With r2SCAN, we obtain for Zr2CSb [R-3m] a theoretical band gap in the presence of spin-orbit coupling of 0.00 eV. With r2SCAN, we obtain for AuInGa3 [P21/m] a theoretical band gap in the presence of spin-orbit coupling of 0.00 eV. With r2SCAN, we obtain for the Au-In compound Au2In [I4/mmm] a theoretical band gap in the presence of spin-orbit coupling of 0.00 eV. Calculations on Y2BiO5 (yttrium bismuth oxide) [P21/c] with HSE06 yield a theoretical band gap in the presence of spin-orbit coupling of 0.00 eV. With r2SCAN, we obtain for BiPdPtO6 [P-31c] a theoretical band gap in the presence of spin-orbit coupling of 0.00 eV. Calculations on Pd2AuSe3 [P-3m1] with HSE06 yield a theoretical band gap in the presence of spin-orbit coupling of 0.00 eV. Calculations on Ca2Ge2Sb [P4/mbm] with HSE06 yield a theoretical band gap in the presence of spin-orbit coupling of 0.00 eV. With HSE06, we obtain for the La-Pd-Bi compound LaPd6Bi [P4/mmm] a theoretical band gap in the presence of spin-orbit coupling of 0.00 eV. Calculations on YPt3Sb (yttrium platinum antimonide) [I4mm] with HSE06 yield a theoretical band gap in the presence of spin-orbit coupling of 0.00 eV. Calculations on AuAs2 (gold arsenide) [Pa-3] with r2SCAN yield a theoretical band gap in the presence of spin-orbit coupling of 0.00 eV. With r2SCAN, we obtain for Sc4Pt3 [R-3m] a theoretical band gap in the presence of spin-orbit coupling of 0.00 eV. With r2SCAN, we obtain for the Sc-Ni-Ir compound Sc5Ni4Ir [P4/mmm] a theoretical band gap in the presence of spin-orbit coupling of 0.00 eV.